* monoclinic Al2Ga6N5P3 (space group Cm, no. 8), Sn_{P} center (site 3 of 3), 1/6 substitution: DFT (r2SCAN) energy of substitution 3.7 eV
* Zn3Se2Te (space group C222), neutral Se vacancy (site 1 of 3), 24-atom cell: PBEsol0 computed largest spacing between adjacent energy levels near the Fermi level 2.686 eV, computed E_LUMO − E_HOMO 2.686 eV